Calculated properties

* SnZn2Rh4Hf (space group P4/mmm): r²SCAN ε″ (interband, 3 eV) 15, ε″ (interband, 5 eV) 9.5